DFT results

Calculations on a self-trapped electron in BeGeAs2 [I-42d] with r2SCAN (remark: no self-trapped carrier was found) yield a trapping energy of 0.00 eV.
Calculations on the point defect H_i in triclinic TiMg4N4 [P-1] (in the growth limit that most favours this defect) with r2SCAN with HSE06 band edges yield a formation energy with Fermi level in mid gap of 0.27 eV.
Calculations on the (100) surface plane of tetragonal PdFeTeO6 [P4_2nm] (top layer O, then 2 O, from the bulk band edges) with r2SCAN yield an electron affinity of 6.61 eV.
With r2SCAN, we obtain for the neutral point defect Va_Sr in orthorhombic Ni5SrAs3 [Cmcm] (Sr-rich limit) a unrelaxed formation energy of 3.33 eV and a change of net moment of 0.0 μB.